Computed values

freestanding (001)-oriented ZrO2 thin film 6 cation layers thick, cut from the ferroelectric orthorhombic Pca2_1 phase, c as the polar axis, uptake of 1 H2O per surface plus transfer of 1 H⁺ from the positive to the negative surface, cell area 27 Å² by r2SCAN+rVV10 (remark: not checked against measurements; sensitive to the arrangement of H; the k-mesh can miss a band edge) -> ionisation energy (polarization's positive face) 6.82 eV, ionisation energy (polarization's negative face) 5.85 eV, electron affinity (polarization's positive face) 2.79 eV, electron affinity (polarization's negative face) 1.82 eV, computed band gap (counting any surface states) 4.02 eV
freestanding (010)-oriented Hf0.5Zr0.5O2 thin film 6 cation layers thick, cut from the ferroelectric orthorhombic Pca2_1 phase, polarization along c, alternating Hf/Zr cation planes, 2×1 cell, bare surfaces by one-shot HSE06 on r2SCAN+rVV10 orbitals and geometries (remark: not checked against measurements; the k-mesh can miss a band edge) -> ionisation energy (mean of both faces) 8.84 eV, electron affinity (mean of both faces) 3.45 eV, computed band gap (counting any surface states) 5.40 eV
freestanding (100)-oriented tetragonal HfO2 (P42/nmc) thin film with a thickness of 8 cation layers, (a, b, c) = (3.6, 3.6, 5.2) Å for indexing, 2:1 Cl-for-O exchange on both faces, 1 O replaced per face per 37 Å² cell by one-shot HSE06 on r2SCAN+rVV10 orbitals and geometries (remark: not checked against measurements; it may have no barrier to the lower form; only metastable; the k-mesh can miss a band edge) -> ionisation energy (mean of both faces) 8.94 eV, electron affinity (mean of both faces) 3.72 eV, computed band gap (counting any surface states) 5.22 eV